With TASK, we obtain for a Si vacancy close to the interface of a Si$_{0.5}$Ge$_{0.5}$ epilayer pseudomorphically strained to Si(001) (d = 3.4 Å into Si from interface 1, 4 bonded Si neighbours) (remark: one site in one model; shallow levels aren't counted; the defect moves or rebonds away from this site) an energetically favoured charge state with E$_{F}$ at the top of the Si$_{0.5}$Ge$_{0.5}$ valence band of 0.00 e and a thermodynamically stable charge state at E$_{F}$ = E$_{CBM}$ in Si$_{0.5}$Ge$_{0.5}$ of -2 e.